Computed values

Within r²SCAN on HSE06 geometries, a H interstitial defect adjacent to a missing Al atom in AlN (charge 0, spin 1, about Cs symmetry, nucleus: Al with 4 N at 1.83 to 1.92 Å, 3.15 Å from the atom with the most spin, mean of 2 alike) is found to have a quadrupole coupling constant C_Q(²⁷Al) of -5.77 MHz and a N↑ − N↓ in the atom's Voronoi cell of -0.002 electrons. Al-site In in corundum (Al2O3) (charge +1, spin 1/2, about C1 symmetry, nucleus: Al with 6 O at 1.85 to 1.97 Å, 3.33 Å from the atom with the most spin) was studied in DD-PBE0 on HSE06 geometries (remark: the sign means little, as η is near 1), where its quadrupole coupling constant C_Q(²⁷Al) equals -2.29 MHz.